Simulation summary

When Cd₄S₄SeSn₂Te in Amm2 is calculated with GGA-PBE (remark: doubtful), the average DOS within approximately ±0.4 eV of the Fermi level is 0.166 states/eV per atom.
We ran GGA-PBE on Cu₃Sb₄V₂ in P6₃/mmc (ε_[11̄00] = -2.25%, uniaxial) and found that its average DOS within approximately ±0.4 eV of the Fermi level is 0.463 states/eV per atom.
We ran GGA-PBEsol on HfMo2N3 in P-6m2 and found that its average DOS within approximately ±0.4 eV of the Fermi level is 0.407 states/eV per atom.
When ReS₂Se₆W₃ in P3m1 is calculated with rev-vdW-DF2, the average DOS within approximately ±0.4 eV of the Fermi level is 0.252 states/eV per atom.
When MoTe₄W in P2₁/m (uniaxial strain ∥ [100]: +3.6%, transverse dimensions constant) is calculated with PBE+D3(BJ) (remark: doubtful: the average over energy may be far from the value at the Fermi level itself, and can even change the other way), the average DOS within approximately ±0.4 eV of the Fermi level is 0.376 states/eV per atom.
When O₄Rh₃ in Fd3̄m is calculated with WC, the average DOS within approximately ±0.4 eV of the Fermi level is 0.862 states/eV per atom.
When HfTi7Si8 in Pm (-4.5% biaxial strain in the (001) plane) is calculated with r²SCAN, the average DOS within approximately ±0.4 eV of the Fermi level is 0.379 states/eV per atom.
When Al₈Cu₄Lu in I4/mmm (+0.5% biaxial strain parallel to (001)) is calculated with DFT-LDA, the average DOS within approximately ±0.4 eV of the Fermi level is 0.270 states/eV per atom.
We ran GGA-PBE on HfO₈Ti₂V in Cmmm (+1.6% biaxial strain parallel to (010)) (remark: doubtful: the average over energy may be far from the value at the Fermi level itself, and can even change the other way) and found that its average DOS within approximately ±0.4 eV of the Fermi level is 0.268 states/eV per atom and its spin polarization near EF is 94.89 %.
We ran r²SCAN on AlC₂Hf₃ in P6₃/mmc (constrained to the Ta₃AlC₂ lattice) and found that its average DOS within approximately ±0.4 eV of the Fermi level is 0.238 states/eV per atom.
When Pt₃Sc₂Si₂ in Pbam (+2.25% biaxial strain parallel to (010)) is calculated with r²SCAN, the average DOS within approximately ±0.4 eV of the Fermi level is 0.251 states/eV per atom.
When FeO₄P-II (non-spin-polarized) is calculated with GGA-PBEsol, the average DOS within approximately ±0.4 eV of the Fermi level is 0.883 states/eV per atom and the energy relative to the ferromagnetically initialized state is 824.0 meV per Fe atom.
When ReS₄Sn in Imma is calculated with r²SCAN, the average DOS within approximately ±0.4 eV of the Fermi level is 0.470 states/eV per atom, the spin polarization near EF is 3.43 % and the highest spin magnetic moment among all atomic sites is 0.544 μ_B.
We ran GGA-PBEsol on Hf₃NbO₈ in I4̄2m (uniaxial strain ∥ [001]: -1.5%, transverse dimensions constant) (remark: doubtful: the average over energy may be far from the value at the Fermi level itself, and can even change the other way) and found that its average DOS within approximately ±0.4 eV of the Fermi level is 0.338 states/eV per atom.
We ran GGA-PBEsol on Co₂NiSi₂V in Pmn2₁ (at p = 4 GPa) and found that its average DOS within approximately ±0.4 eV of the Fermi level is 0.969 states/eV per atom.
We ran DFT-LDA on C₅Ge₃Si₄Sn₄ in P3m1 and found that its average DOS within approximately ±0.4 eV of the Fermi level is 0.155 states/eV per atom.
When ZrTaNb4N6 in C2/m (-1% biaxial strain in the (100) plane) is calculated with GGA-PBEsol, the average DOS within approximately ±0.4 eV of the Fermi level is 0.330 states/eV per atom, the energy difference ΔE with respect to the unstrained lattice is 3.428 meV per atom and the mean in-plane stress (negative in compression) is -4.869 GPa.
We ran GGA-PBE on Ag₁₁CuSn₄ in Pmm2 (remark: doubtful: the k-mesh, or the interpolation on it, may be too coarse) and found that its average DOS within approximately ±0.4 eV of the Fermi level is 0.256 states/eV per atom.
When Mg₄N₄V in P4̄3m (AFM, alternating (111) planes) is calculated with GGA-PBEsol, the average DOS within approximately ±0.4 eV of the Fermi level is 0.324 states/eV per atom, the highest spin magnetic moment among all atomic sites is 0.893 μ_B and the energy relative to the solution obtained from ferromagnetic initial spins is 13.48 meV per V atom.
Experiment gives unstrained Fe (fcc, Fm-3m) an ordered moment of 0.7 μB (for Fe, metastable fcc phase). We ran r²SCAN on Fe in I4/mmm (+0.8% biaxial strain parallel to (001)) and found that its average DOS within approximately ±0.4 eV of the Fermi level is 1.105 states/eV per atom, its highest spin magnetic moment among all atomic sites is 2.453 μ_B, its energy difference ΔE with respect to the unstrained lattice is 1.266 meV per atom and its mean in-plane stress (negative in compression) is 2.249 GPa.
When CNTaW in P6̄ is calculated with SCAN, the average DOS within approximately ±0.4 eV of the Fermi level is 0.148 states/eV per atom.
In experiments on Co (P63/mmc), the ordered moment is 1.72 μB (for Co, 0 K, neutron diffraction). When ε-Co in P4₁32 is calculated with DFT-LDA, the average DOS within approximately ±0.4 eV of the Fermi level is 1.171 states/eV per atom, the spin polarization near EF is -49.97 % and the highest spin magnetic moment among all atomic sites is 1.645 μ_B.
We ran SCAN on AsFeSY in P4/nmm (non-spin-polarized) and found that its average DOS within approximately ±0.4 eV of the Fermi level is 0.495 states/eV per atom.
We ran GGA-PBEsol on GeLaRu₃Si in P6₃/mmc and found that its average DOS within approximately ±0.4 eV of the Fermi level is 0.864 states/eV per atom and its E − E(P6̄c2 ordering) is 8.454 meV per atom.
When Mo₃ReS₈ in P6̄m2 (at p = 1.5 GPa) is calculated with optB88-vdW, the average DOS within approximately ±0.4 eV of the Fermi level is 0.252 states/eV per atom.
We ran GGA-PBEsol on Bi₅Ga₆Sb in Cm (ε_[010] = -1.5%, uniaxial) (remark: doubtful) and found that its average DOS within approximately ±0.4 eV of the Fermi level is 0.093 states/eV per atom and its energy difference ΔE with respect to the unstrained lattice is 1.434 meV per atom.
We ran GGA-PBE on O₈TiVW₂ in Pmmm (-3% biaxial strain parallel to (001)) (remark: doubtful) and found that its average DOS within approximately ±0.4 eV of the Fermi level is 0.547 states/eV per atom, its energy difference ΔE with respect to the unstrained lattice is 42.71 meV per atom and its mean in-plane stress (negative in compression) is -22.25 GPa.
Measurements on CrSb (B8_1 (NiAs type), P63/mmc) find an ordered moment of 2.7 μB (for Cr, given as 2S, below Neel point, neutron diffraction). We ran GGA-PBE on NiAs-type CrSb in P63/mmc (spins alternating (10-10) planes) and found that its average DOS within approximately ±0.4 eV of the Fermi level is 0.685 states/eV per atom, its highest spin magnetic moment among all atomic sites is 2.672 μ_B and its E − E(FM start) is 92.43 meV per Cr atom.
When unstrained Fe3O4 (Fd-3m) is measured, the ordered moment is 3.82 μB (single crystal, for Fe, 298 K, A (tetrahedral) site, 1.2% Ti, room temperature uncertain). We ran DFT-LDA on cubic Fe₃O₄ (+2.4% biaxial strain parallel to (001)) (remark: not the ground state) and found that its average DOS within approximately ±0.4 eV of the Fermi level is 1.020 states/eV per atom, its spin polarization near EF is -30.11 % and its highest spin magnetic moment among all atomic sites is 3.486 μ_B.
We ran GGA-PBEsol on AlB₂P₃ in P3m1 (remark: doubtful) and found that its average DOS within approximately ±0.4 eV of the Fermi level is 0.090 states/eV per atom.
We ran DFT-LDA on CrHf₃N₇Nb₃ in Cm (-1.5% biaxial strain parallel to (010)) and found that its average DOS within approximately ±0.4 eV of the Fermi level is 0.315 states/eV per atom, its energy difference ΔE with respect to the unstrained lattice is 8.591 meV per atom and its mean in-plane stress (negative in compression) is -8.826 GPa.
We ran r2SCAN+rVV10 on Ge5C7 in P3m1 (at 4 GPa) and found that its average DOS within approximately ±0.4 eV of the Fermi level is 0.138 states/eV per atom.